DFT results

Compound & Space group & Functional & Remark & Lowest optical-branch frequency at the BZ center (negative for an imaginary mode) [cm^-1] \\
\hline
Au12Ge & Im-3 & PET-OMat-S (machine-learned potential) & - & 24.01 \\
Rh$_5$Pt$_2$ & I4/mmm & PET-OMat-S (machine-learned potential) & - & 61.92 \\
Mn$_2$Fe$_5$ & P$\bar{1}$ & DFT (PBEsol) & - & 176.2 \\
Pt3Cu2 & R-3m & PET-MAD-S 1.6 (machine-learned potential) & - & 48.53 \\
Sr$_2$Pd$_2$Ga & C2/c & MACE-MPA-0 (machine-learned potential) & - & 62.46 \\
Ca$_2$ZnO$_3$ & Immm & MACE-MPA-0 (machine-learned potential) & - & -120.8 \\
SrNi$_2$Ge & R$\bar{3}$m & DFT (PBEsol) & - & 73.10 \\
Ga$_2$S$_2$Te & Cc & PET-OMAD-S+D3(BJ) (machine-learned potential) & - & 48.60 \\
Mn$_2$FePtNi$_2$ & P4mm & DFT (PBEsol) & - & 85.27 \\
RuPt$_5$Pd$_4$ & P4/mmm & DFT (PBEsol) & - & 36.27 \\
Y$_2$Fe$_3$Si & P6$_3$/mmc & r2SCAN meta-GGA & doubtful & 94.98 \\
CoNbGe2 & P4/nmm & DFT (PBEsol) & - & 108.9 \\
YZrZn2 & P4/mmm & DFT (PBEsol) & - & 118.0 \\
Mn$_3$Fe$_4$Co$_2$Ni & Pmmm & MEAM (force field) & - & 51.87 \\
PbCdSe2 & P63mc & PET-OMat-S (machine-learned potential) & - & 11.06 \\
ZrAuGa & P6$_3$mc & PET-OMat-S (machine-learned potential) & - & 76.78 \\